{"formula": "Sr2Y2Si2O", "sg": "I4/mmm, #139", "xc": "DFT (r2SCAN)", "plasma frequency [eV]": 0.80, "rms Fermi velocity [×10⁵ m/s]": 2.75, "resistivity times mean free path [×10⁻¹⁶ Ω m²]": 246, "lowest plasma frequency [eV]": 0.50, "highest plasma frequency [eV]": 0.92, "resistivity times mean free path along best axis [×10⁻¹⁶ Ω m²]": 206}
{"formula": "Ti5Ru6In", "sg": "Immm, #71", "xc": "DFT (r2SCAN)", "permittivity at 633 nm (ε1)": 22, "permittivity at 633 nm (ε2)": 34}
{"formula": "KGeH3", "sg": "P2_1/m, #11", "xc": "r2SCAN + spin-orbit coupling", "valence spin splitting [meV]": 0.00, "valence spin splitting coefficient α [eV Å]": 0.00, "conduction spin splitting [meV]": 0.00, "conduction spin splitting coefficient α [eV Å]": 0.00}
{"formula": "La4Ag2InGa", "sg": "R-3m, #166", "xc": "DFT (r2SCAN)", "remark": "metallic, and in good metals electrons carry most of the heat", "bulk over shear modulus": 3.58, "longitudinal sound speed [km/s]": 3.21, "transverse sound speed [km/s]": 1.45, "mean sound speed [km/s]": 1.63, "Debye temperature [K]": 159, "minimum lattice thermal conductivity [W/(m K)]": 0.36}
{"formula": "AgBO2", "sg": "C2/c, #15", "xc": "r2SCAN+rVV10", "electrons per atom (filled shells, Ag 4d)": 9.8, "band centre from the valence band top (filled shells, Ag 4d) [eV]": -2.43, "electrons per atom (filled shells, B 2p)": 1.0, "band centre from the valence band top (filled shells, B 2p) [eV]": -6.51, "electrons per atom (filled shells, O 2p)": 4.9, "band centre from the valence band top (filled shells, O 2p) [eV]": -4.77}
{"formula": "Li2PbTa2O7", "sg": "I4/mmm, #139", "xc": "DFT (r2SCAN)", "r2SCAN gap without the coupling [eV]": 2.68}
{"formula": "NH4InCl4", "sg": "I41/a", "xc": "r2SCAN+rVV10", "formation energy [eV per atom]": -1.0}
{"formula": "Pt2PTe2", "sg": "P63/mmc", "xc": "r2SCAN+rVV10", "states at the Fermi level [per eV per atom]": 0.51}
{"formula": "Pd2Pt3Al3", "sg": "Immm, #71", "xc": "DFT (r2SCAN)", "width of hyperbolic range [eV]": 0.00, "mean interband ε2 from 800 to 2500 nm": 35}
{"formula": "Na4Y3BiTe8", "sg": "R-3m", "xc": "r2SCAN+rVV10", "mean Bader charge (Na) [e]": 0.85, "mean Bader charge (Y) [e]": 1.88, "mean Bader charge (Bi) [e]": 0.91, "mean Bader charge (Te) [e]": -1.25}
{"formula": "CaCoZn11", "sg": "C2/m", "xc": "DFT (r2SCAN)", "electrons per atom (filled shells, Co 3d)": 8.1, "band centre from the Fermi level (filled shells, Co 3d) [eV]": -1.83, "electrons per atom (filled shells, Zn 3d)": 10, "band centre from the Fermi level (filled shells, Zn 3d) [eV]": -7.72}
{"formula": "Nd2WO6", "sg": "C2/c, #15", "xc": "DFT (r2SCAN)", "nearest neighbours (W–O) [Å]": 1.80, "nearest neighbours (Nd–O) [Å]": 2.28}